Calculated properties

crystal, system, functional, remark, ²⁷Al nuclear quadrupole coupling constant (NQCC) [MHz], local spin population from Voronoi analysis [electrons]
Al1 N1, "carbon substituting for nitrogen, charge +2, spin 1/2, about Cs symmetry, nucleus: Al with 3 N at 1.84 to 1.89 Å and 1 C at 2.30 Å, 2.3 Å from the atom with the most spin, mean of 2 alike", PBEsol on HSE06 geometries, this charge is never the stable one; the ground state is unsure, 15.6, 0.050